formula, space group, method, remark, result
CoMnP4O12, C2/c, r2SCAN+U, -, cell volume per atom 12.2 Å^3/atom
Ag2BeSiS4, I-4, DFT (r2SCAN), -, theoretical minimum vertical gap between the valence and conduction bands 2.85 eV
C15H21N2P, P-1, r2SCAN+rVV10, -, E_hull 122 meV per atom; E_coh 4.66 eV atom⁻¹; ρ 1.21 g/cm^3
Mg10Zn3In3, P-62m, DFT (r2SCAN), -, unscreened plasma frequency 4.69 eV; root-mean-square Fermi velocity 7.18 ×10⁵ m/s; figure of merit ρ0λ 17.2 ×10⁻¹⁶ Ω m²; minimum plasma energy ħω_p 4.64 eV; highest plasma frequency ωp in any direction 4.72 eV; ρ0λ along the best axis 16.7 ×10⁻¹⁶ Ω m²
NpV2O6, C2/m, r2SCAN+U, -, conduction-band effective mass 6.40 mₑ
Al2AmTe4, P4/nbm, r2SCAN+rVV10, -, dNN(Al–Te) 2.63 angstrom; dNN(Am–Te) 3.43 angstrom
Ce2PtSi2, C2/m, DFT (r2SCAN), -, magnetization 0.23 T; spin polarization at EF 59 %
KC2O2N5, P-1, r2SCAN shifted to the HSE06 gap, -, static index of refraction (electronic only) 1.79; high-frequency relative permittivity 3.22; 589 nm refractive index 1.85; Δn (long-wavelength limit) 0.395; birefringence at 589 nm 0.444; Vd 17
Ba4GaGe3, Pmm2, DFT (r2SCAN), -, E_form -0.67 eV atom⁻¹
Sc3HfCo4, Pmmm, DFT (r2SCAN), "metallic, and in good metals electrons carry most of the heat", "ratio of bulk modulus to shear modulus 1.59; longitudinal wave speed cL 5.37 km s⁻¹; transverse wave speed cT 3.14 km s⁻¹; average speed of sound 3.48 km s⁻¹; Debye temperature θD 415 K; κL,min 1.0 W/m-K"
LaMnInS3, P2_1/m, r2SCAN+rVV10, -, E_hull 66 meV per atom; E_coh 4.74 eV atom⁻¹; ρ 4.54 g/cm^3
Mg2Ga6Al, Amm2, DFT (r2SCAN), -, average QTAIM atomic volume of Mg 6.7 Å3; average QTAIM atomic volume of Ga 22.2 Å3; average QTAIM atomic volume of Al 17.3 Å3
ZnInAlTe2Se2, C2, r2SCAN+rVV10, -, average QTAIM atomic volume of Zn 16.1 Å3; average QTAIM atomic volume of In 22.2 Å3; average QTAIM atomic volume of Al 7.4 Å3; average QTAIM atomic volume of Te 41.6 Å3; average QTAIM atomic volume of Se 35.7 Å3
Fe2Pt3Ag, P4/mmm, DFT (r2SCAN), -, unscreened plasma frequency 6.51 eV; root-mean-square Fermi velocity 6.01 ×10⁵ m/s; figure of merit ρ0λ 8.38 ×10⁻¹⁶ Ω m²; minimum plasma energy ħω_p 5.48 eV; highest plasma frequency ωp in any direction 6.98 eV; ρ0λ along the best axis 6.92 ×10⁻¹⁶ Ω m²
Co4RhIr, Immm, DFT (r2SCAN), -, interband ε2 at 3 eV 19; interband ε2 at 5 eV 5.8
In3(BF4)2, R-3m, DFT (r2SCAN), -, real permittivity ε′ at 633 nm 2.8; imaginary relative permittivity (2nk) at 633 nm 3.3
Ta4Mn5Al, P4/mmm, DFT (r2SCAN), -, net magnetization 0.57 μ_B/atom
Li2CuCo2O6, C2/m, r2SCAN+U shifted to the HSE06 gap, -, index of refraction at 589 nm for light polarized perpendicular to the ab-plane 1.87; RI at 589 nm (along b) 3.95; RI at 589 nm (along a) 3.47
BaYCuTe2Se, Cmcm, r2SCAN+SOC, -, spin-orbit-induced spin splitting in the valence band 0.00 meV; valence-band spin-splitting coefficient α 0.00 eV Å; spin splitting of the conduction band 0.00 meV; conduction-band spin-splitting coefficient α 0.00 eV Å
La6Pd5Ag, Immm, DFT (r2SCAN), -, average QTAIM atomic volume of La 22.7 Å3; average QTAIM atomic volume of Pd 27.7 Å3; average QTAIM atomic volume of Ag 26.9 Å3
Ag2HfAs2O6, C2/m, DFT (r2SCAN), -, bulk modulus 35.6 GPa
NaPtI4, C2/m, r2SCAN+rVV10 shifted to the HSE06 gap, -, index of refraction at 589 nm for light polarized 33° from the c-axis 2.88; RI at 589 nm (along b) 3.40; refractive index n at 50° from [100] (λ = 589 nm) 3.74
Sr2Cu3Au, Fmmm, DFT (r2SCAN), -, bare intraband plasma frequency ħω_p 4.61 eV; minimum unscreened ħω_p over polarizations 4.00 eV; lowest plasmon energy 7.32 eV; −ε′/ε″ (633 nm) 0.47; solar energy absorption of an opaque layer 40 %; luminous transmittance T_lum for a 10 nm thin film 40 %
Rb2Bi2(SeO3)3F2, Cm, DFT (r2SCAN), -, per-atom electron population of the occupied Se(4p) states 2.1; centre of gravity of the occupied Se 4p states with respect to the top of the valence band -4.81 eV; per-atom electron population of the occupied O(2p) states 4.9; centre of gravity of the occupied O 2p states with respect to the top of the valence band -2.64 eV; per-atom electron population of the occupied F(2p) states 5.7; centre of gravity of the occupied F 2p states with respect to the top of the valence band -3.61 eV